DFT results

| compound | symmetry | functional | remark | formation energy [eV per atom] |
|---|---|---|---|---|
| LiRhS2 | P-3m1, trigonal | r2SCAN | - | -0.99 |
| ordered Mg0.5Zn1.5Pt3Si | R3m, rhombohedral | r2SCAN | - | -0.57 |
| ordered CdSn2Se2.5S0.5 | Cmmm, orthorhombic | SevenNet-l3i5 (machine-learned potential) | doubtful: it includes the strain energy of another functional's geometry | -0.45 |
| ordered ZnP0.5Sb0.25As1.25 | Cm, monoclinic | HSE06 | doubtful: it includes the strain energy of another functional's geometry | -0.12 |